Simulation summary

Within DFT-r2SCAN, the KHSeO3(001) surface (P-1) (11.7 Å film) is found to have a specific surface energy of 0.1 J m⁻².